Computed values

compound & space group & case & method & result \\
\hline
tetragonal Cu$_3$Pt$_4$Si (001) & I4/mmm & - & the study of adsorption in the RPA (on RPBE's orbitals and structures) & RPA energy of atop CO relative to its most stable non-atop site -0.07 eV \\
monoclinic C$_{32}$Hf$_{16}$NTi$_{16}$ & Cm & spin-restricted & r2SCAN & heat of formation -0.94 eV atom⁻¹ \\